First-principles data

With r2SCAN+rVV10, we obtain for CsAu2As [P4/nmm] a computed smallest direct gap of 0.83 eV.
Calculations on vanadium(III) oxide (V2O3) [P-1] with r2SCAN+U yield a theoretical density of 4.79 g/cm3. Measurements on V2O3 (corundum, R-3c) find a density of 4.87 g/cm³ (given as specific gravity).
Calculations on NpTc2 [I4_1/amd] with r2SCAN yield a volume per atom of 18 Å^3/atom.
Calculations on NaSr2TcH6 [Fm-3m] with HSE06 yield a computed bandgap of 2.8 eV.
Calculations on strontium selenogallate (SrGa2Se4) [Cccm] with HSEsol yield a computed bandgap of 2.7 eV.
With r2SCAN+rVV10, we obtain for KScSi2O5(OH)2 [P21] a total magnetic moment per atom of 0.0 μB/atom.
With r2SCAN, we obtain for KNbWO6 [P3] a minimum principal piezoelectric strain coefficient for a field along the polar axis of 0.2 pC/N, a maximum thickness-shear electromechanical coupling coefficient k² of 0.1 %, a maximum effective transverse piezoelectric coefficient e31,f of 0.06 C m⁻² and a (e31,f²/ε)_max of 0.0 GPa.
With PBEsol, we obtain for L12 NiPt3 [Pm-3m] (remark: the magnetic order is undecided) a total magnetic moment per atom of 0.3 μB/atom.
With PBE, we obtain for CsCoI3 [P6_3/mmc] a maximum local magnetic moment of 2.37 Bohr magnetons, a net magnetization of 0.00 T and an energy gain of the FM state over the most stable alternative spin configuration of -8 meV per magnetic atom.
Calculations on RuP4H4 [C222_1] with HSE06 yield a computed smallest direct gap of 2.89 eV.
Calculations on Y2Sn5 [Pmmn] with r2SCAN yield a computed bandgap of 0.0 eV.
Calculations on LaGa2 [P6/mmm] with isotropic Eliashberg theory in r2SCAN yield a r2SCAN-based critical temperature within the isotropic Migdal–Eliashberg formalism of 2.6 K.
Calculations on KNaO [P4/nmm] with r2SCAN yield a theoretical density of 2.67 g/cm3, a formation energy with respect to competing phases of 2 meV atom⁻¹ and a cohesion energy of 2.85 eV atom⁻¹.
Calculations on Ni4Al4SnSi [P3m1] with PBE yield a volume per atom of 14 Å^3/atom.
Calculations on Al2(CN2)3 [C2/m] with r2SCAN yield a computed smallest direct gap of 3.40 eV.
With PBE, we obtain for TiVAlB6 [R3m] a theoretical density of 4.27 g/cm3, a formation energy with respect to competing phases of 0 meV atom⁻¹, a cohesion energy of 6.35 eV atom⁻¹ and a density of states at the Fermi energy of 0.11 per eV per atom.
With PBEsol, quasi-harmonic to first order, we obtain for dolomite-type SrSn(BO3)2 [R-3] an orientationally averaged linear TEC α at T = 300 K (GGA-PBEsol) of 4.6 10⁻⁶/K, a linear thermal expansivity α averaged from 300 K to 1000 K using the PBEsol functional of 5.9 10⁻⁶/K and a mode-averaged Grüneisen parameter at 300 K calculated with the PBEsol functional of 0.64.
With r2SCAN, we obtain for HfIrH [Cmcm] a volume per atom of 13 Å^3/atom.
Calculations on LuAg2Al [Fm-3m] with r2SCAN yield a formation energy of -0.3 eV atom⁻¹.
With PBE, we obtain for ReNF [I4/m] (remark: metallic, and in good metals electrons carry most of the heat) a Debye sound velocity of 2.11 km s⁻¹, a highest acoustic velocity v_max over all propagation directions of 5.21 km s⁻¹, a slowest speed of sound in any crystal direction of 1.26 km s⁻¹, a polycrystalline acoustic impedance of 34.5 MRayl and a Cahill's glass limit of the phonon thermal conductivity at 300 K of 0.71 W/mK.
With PBEsol+DMFT at 600 K, we obtain for manganese selenide (MnSe) [P-43m] (double counting: following, kelvin: 600) a spectral weight on magnetic ions normalised to the total at the poorer edge of the DMFT energy gap, assigned 0 if there is no gap or a broad band sets it of 0.0 %.
Calculations on Y2Pt3Ge [P6_3/mmc] with r2SCAN yield a volume per atom of 18 Å^3/atom.
With PBE, we obtain for Eu3SeF4 [R-3m] a formation energy of -3.3 eV atom⁻¹.
With r2SCAN, we obtain for BaSn3 [P6_3/mmc] a formation energy of -0.5 eV atom⁻¹. Measurements on BaSn3 (P63/mmc) find a formation enthalpy of -194.6 kJ/mol.